Simulation summary

HSE06 hybrid DFT run on CsCl-type MnRh, +2.4% biaxial strain in the (110) plane, other dimensions held finished: calculated bandgap = 0.00 eV